Task: estimate the PBEsol ΔSCF on r²SCAN+rVV10 geometries result for a surface Mo atom (bonded to O and 10 Mo, and to O and C of the adsorbate; 1.1 Å below the adsorbate-free surface's top heavy atom) beside intact adsorbed W(CO)6 on p(2×1)-O/Mo(110) (0.5 ML, threefold hollow) (coverage = 0.89/nm2) (remark: its lab check passed, but had no case like this; at best metastable, as a reacted form is lower).
Answer: Mo 3d5/2 core-level binding energy (CLBE, Fermi-level reference, aligned to one measured peak) 228.23 eV and XPS chemical shift of Mo 3d5/2 from the substrate component 0.34 eV